β-NaFeO2; PBEsol+U; largest coupling of a longitudinal thickness vibration: 5.5 %; largest longitudinal piezoelectric strain coefficient: 12.4 pC/N; largest longitudinal piezoelectric stress coefficient: 0.67 C/m²; largest transverse coefficient e31,f of a clamped film: 0.78 C/m²; largest longitudinal piezoelectric voltage coefficient: 143.8 mV m/N; largest harvesting figure e31,f²/ε: 7.7 GPa
triclinic Cs2TlGe3F9 (space group P1); DFT (r2SCAN); largest coupling of a longitudinal thickness vibration: 2.2 %; largest longitudinal piezoelectric strain coefficient: 12.3 pC/N; largest longitudinal piezoelectric stress coefficient: 0.22 C/m²; largest transverse coefficient e31,f of a clamped film: 0.16 C/m²; largest longitudinal piezoelectric voltage coefficient: 139.1 mV m/N; largest harvesting figure e31,f²/ε: 0.5 GPa
Mg2SnGeN4 (space group Pmn21); DFT (r2SCAN); largest coupling of a longitudinal thickness vibration: 6.7 %; largest longitudinal piezoelectric strain coefficient: 7.0 pC/N; largest longitudinal piezoelectric stress coefficient: 1.28 C/m²; largest transverse coefficient e31,f of a clamped film: 1.09 C/m²; largest longitudinal piezoelectric voltage coefficient: 69.5 mV m/N; largest harvesting figure e31,f²/ε: 12.5 GPa
trigonal ScAl7N8 (space group P3m1); DFT (r2SCAN); largest coupling of a longitudinal thickness vibration: 9.6 %; largest longitudinal piezoelectric strain coefficient: 7.6 pC/N; largest longitudinal piezoelectric stress coefficient: 1.75 C/m²; largest transverse coefficient e31,f of a clamped film: 1.26 C/m²; largest longitudinal piezoelectric voltage coefficient: 72.1 mV m/N; largest harvesting figure e31,f²/ε: 16.2 GPa
cubic CdZn3S4 (space group P-43m); DFT (r2SCAN); largest coupling of a longitudinal thickness vibration: 0.5 %; largest longitudinal piezoelectric strain coefficient: 2.6 pC/N; largest longitudinal piezoelectric stress coefficient: 0.21 C/m²; largest transverse coefficient e31,f of a clamped film: 0.18 C/m²; largest longitudinal piezoelectric voltage coefficient: 33.4 mV m/N; largest harvesting figure e31,f²/ε: 0.4 GPa
tetragonal Hf2ZrGeO8 (space group I-42m); DFT (r2SCAN); largest coupling of a longitudinal thickness vibration: 10.0 %; largest longitudinal piezoelectric stress coefficient: 2.50 C/m²; largest transverse coefficient e31,f of a clamped film: 8.56 C/m²; largest longitudinal piezoelectric voltage coefficient: 182.8 mV m/N; largest harvesting figure e31,f²/ε: 135.9 GPa; hydrostatic piezoelectric coefficient: 0.0 pC/N
orthorhombic Ba2TiO4 (space group Fmm2); DFT (r2SCAN); largest coupling of a longitudinal thickness vibration: 28.8 %; largest longitudinal piezoelectric strain coefficient: 59.2 pC/N; largest longitudinal piezoelectric stress coefficient: 5.13 C/m²; largest transverse coefficient e31,f of a clamped film: 3.93 C/m²; largest longitudinal piezoelectric voltage coefficient: 72.7 mV m/N; largest harvesting figure e31,f²/ε: 18.6 GPa
monoclinic Mg2AlTaN4 (space group Pc); DFT (r2SCAN); largest coupling of a longitudinal thickness vibration: 12.5 %; largest longitudinal piezoelectric strain coefficient: 14.3 pC/N; largest longitudinal piezoelectric stress coefficient: 1.59 C/m²; largest transverse coefficient e31,f of a clamped film: 1.38 C/m²; largest longitudinal piezoelectric voltage coefficient: 118.1 mV m/N; largest harvesting figure e31,f²/ε: 17.8 GPa